Computed values

Compound  Symmetry  Case  Functional  Remark  Result
tetragonal Ni<sub>8</sub>Ti  I4/mmm, no. 139  -  DFT-r2SCAN  doubtful: it includes the strain energy of another functional's geometry  energy of formation -0.18 eV/atom
triclinic Sn<sub>2</sub>Pb<sub>3</sub>MgTe<sub>6</sub>  P-1, no. 2  Sb at the Te position (next to 3 Pb and 3 Sn), 1 in 18  DFT (LDA)  doubtful: it includes the strain energy of another functional's geometry  substitution energy 0.92 eV
monoclinic ordered Rb<sub>2</sub>Cd<sub>0.5</sub>Zn<sub>0.5</sub>Sn  C2/m, no. 12  -  DFT-r2SCAN  -  lattice constant a 8.537 Å; lattice constant b 11.41 Å; lattice constant c 6.696 Å; β of the conventional cell 91.10 °
orthorhombic InMg<sub>2</sub>Ba<sub>6</sub>  Fmmm, no. 69  neutral Ba vacancy (next to 9 Ba, 1 In and 3 Mg), 27-atom cell  DFT-HSE06  -  density of states within about 0.4 eV of the Fermi level 0.913 states/eV per atom